Calculated properties

According to DFT (r2SCAN), Nb diffusion along the [1-210] symmetric tilt boundary with a (10-11) boundary plane in hcp Ru (remark: this method missed its lab check) has an activation energy Q for diffusion parallel to [1-210], incl. any defect formation of 3.85 eV, an activation energy Q for diffusion parallel to [10-1-2], incl. any defect formation of 4.57 eV, an activation energy difference relative to bulk diffusion, along the easiest direction of -1.20 eV and an activation energy in the easiest direction minus the bulk value, plus the segregation energy of -1.61 eV.
At the DFT (r2SCAN) level, grain boundary diffusion of Ag along the Σ3(111)[1-10] symmetric tilt boundary of fcc Cu (remark: this method missed its lab check) shows an activation energy Q for diffusion parallel to [1-10], incl. any defect formation of 1.78 eV, an activation energy Q for diffusion parallel to [11-2], incl. any defect formation of 1.78 eV, an activation energy difference relative to bulk diffusion, along the easiest direction of -0.02 eV and an activation energy in the easiest direction minus the bulk value, plus the segregation energy of -0.02 eV.